Calculated properties

* KNb8O14 (space group Pbam, No. 55): DFT-r2SCAN DOS(EF) 0.14 per eV per atom
* Y2Rh3Ge (space group R-3m, No. 166): DFT-r2SCAN DOS(EF) 0.53 per eV per atom
* ordered Hf0.5Zr0.5Al (space group P4/mmm, No. 123): DFT-r2SCAN abs(CQ) for Zr 13.1 MHz, highest NQR transition frequency for Zr 3.92 MHz, electric field gradient (EFG) Vzz at aluminum nuclei -2.68 ×10²¹ V/m², aluminum electric field gradient (EFG) asymmetry parameter 0.00, abs(CQ) for Al 9.52 MHz, highest NQR transition frequency for Al 2.85 MHz
* PbFe2Cl6 (space group C2/c, No. 15): r2SCAN+U+rVV10 calculated electronic band gap 2.91 eV
* Sr8InGa2 (space group C2/m, No. 12): DFT-r2SCAN abs(CQ) for Ga 15.6 MHz, highest NQR transition frequency for Ga 8.50 MHz
* YGa (space group Cmcm): DFT-r2SCAN mean net atomic charge of Y from Bader analysis 1.57 e, mean net atomic charge of Ga from Bader analysis -1.57 e
* CsTlVCl6 (space group C2, No. 5): r2SCAN+U+rVV10 energy above hull (E_hull) 114 meV/atom, mass density 3.50 g/cc, formation energy per atom including spin-orbit coupling -1.425 eV per atom
* SrPd4Zn6 (space group P-6m2, No. 187): DFT-r2SCAN mean net atomic charge of Sr from Bader analysis 1.41 e, mean net atomic charge of Pd from Bader analysis -0.77 e, mean net atomic charge of Zn from Bader analysis 0.28 e
* TaNbGe (space group Fmmm, No. 69): DFT-r2SCAN reflectance at 450 nm 52 %, reflectance at 550 nm 54 %, reflectance at 633 nm 55 %, reflectance at 650 nm 54 %
* K2SnSi3O9 (space group P63/m, No. 176): DFT-HSE06 calculated electronic band gap 5.95 eV
* Ni2GaO4 (space group Fd-3m, No. 227): r2SCAN+U ε2^inter(3 eV) 1.1, ε2^inter(5 eV) 3.4
* HfTiAu4 (space group P4/mmm): DFT-r2SCAN DOS(EF) 0.41 per eV per atom
* Ba2MnScTe5 (space group Cmc21, No. 36): r2SCAN+rVV10 mean Ba Bader volume 27.9 Å3, mean Mn Bader volume 15.7 Å3, mean Sc Bader volume 12.3 Å3, mean Te Bader volume 44.2 Å3
* Sr2Ga7Si (space group P-4m2): DFT-r2SCAN number of 4s electrons per gallium atom in filled states 1.1, barycentre of the filled part of the Ga 4s band referenced to the Fermi energy -6.78 eV, number of 4p electrons per gallium atom in filled states 2.3, barycentre of the filled part of the Ga 4p band referenced to the Fermi energy -3.61 eV, number of 3p electrons per silicon atom in filled states 2.7, barycentre of the filled part of the Si 3p band referenced to the Fermi energy -3.64 eV
* Ba2Ni2In3 (space group C2/m): DFT-r2SCAN reflectance at 450 nm 46 %, reflectance at 550 nm 53 %, reflectance at 633 nm 52 %, reflectance at 650 nm 51 %
* Sc2RhAl3 (space group P63/mmc, No. 194): DFT-r2SCAN formation enthalpy -0.82 eV per atom
* Sc2MgZr (space group P4mm, No. 99): DFT-r2SCAN mean net atomic charge of Sc from Bader analysis 0.58 e, mean net atomic charge of Mg from Bader analysis 0.19 e, mean net atomic charge of Zr from Bader analysis -1.35 e
* BaRhPdSb2 (space group P4/nmm): DFT-r2SCAN energy width ΔE of the hyperbolic window 0.00 eV, mean ε2 over 800–2500 nm (interband only, no Drude term) 29
* ScSi2 (space group Cmcm, No. 63): DFT-r2SCAN mean Sc Bader volume 10.6 Å3, mean Si Bader volume 19.9 Å3
* CoV2O6·4H2O (space group C2/c): r2SCAN+U mean Co Bader volume 9.1 Å3, mean V Bader volume 7.2 Å3, mean O Bader volume 16.5 Å3, mean H Bader volume 2.0 Å3
* Co3Ni2 (space group P4/mmm, No. 123): DFT-r2SCAN Co 3d projected DOS at the Fermi level (states/eV per Co atom) 0.66, Ni 3d projected DOS at the Fermi level (states/eV per Ni atom) 0.48
* CuMg3O4 (space group Pm-3m): DFT-r2SCAN abs(CQ) for Mg 0.636 MHz, highest NQR transition frequency for Mg 0.189 MHz
* Ni4AlSi2 (space group P21/m): DFT-r2SCAN mean net atomic charge of Ni from Bader analysis -0.70 e, mean net atomic charge of Al from Bader analysis 1.95 e, mean net atomic charge of Si from Bader analysis 0.42 e
* Ag2PdGaF6 (space group P-1, No. 2): DFT-r2SCAN minimum Ga–F interatomic distance 1.86 Å, minimum Pd–F interatomic distance 2.14 Å, minimum Ag–F interatomic distance 2.37 Å
* ordered CaIn1.5Ga0.5 (space group Pmm2, No. 25): DFT-r2SCAN energy width ΔE of the hyperbolic window 0.00 eV, mean ε2 over 800–2500 nm (interband only, no Drude term) 13
* NaCdInCl6 (space group P-31c, No. 163): r2SCAN+rVV10 VB1–VB2 splitting 0.00 eV
* Na2ZnCoF6 (space group P21/c, No. 14): r2SCAN+U maximum integrated spin magnetization within an atomic sphere 2.64 μ_B, E(best non-AM order) − E(best AM order) -0.2 meV per magnetic atom
* C14H9BrOS (space group P21): r2SCAN+rVV10 number of 3p electrons per sulfur atom in filled states 3.9, centroid of the occupied S 3p PDOS (E_VBM = 0) -2.99 eV, number of 4p electrons per bromine atom in filled states 5.0, centroid of the occupied Br 4p PDOS (E_VBM = 0) -2.74 eV
* K2UTiSe4 (space group P2/m, No. 10): r2SCAN+rVV10 total magnetic moment per atom 0.50 Bohr magnetons per atom
* Sr2MnPt3Ga4 (space group P-4m2): DFT-r2SCAN electric field gradient (EFG) Vzz at strontium nuclei 3.09 ×10²¹ V/m², strontium electric field gradient (EFG) asymmetry parameter 0.09, abs(CQ) for Sr 22.8 MHz, highest NQR transition frequency for Sr 3.79 MHz, electric field gradient (EFG) Vzz at manganese nuclei 1.52 ×10²¹ V/m², manganese electric field gradient (EFG) asymmetry parameter 0.34
* NaPb2PuCl8 (space group P2/m, No. 10): r2SCAN+U site-resolved magnetic moment (Pu) 4.73 μ_B
* YBi7Ti6O24 (space group P1, No. 1): DFT-r2SCAN elastic modulus c44 51.5 GPa, elastic modulus c55 63.9 GPa, elastic modulus c66 55.1 GPa, elastic modulus c14 8.6 GPa, elastic modulus c15 1.8 GPa, elastic modulus c16 -5.8 GPa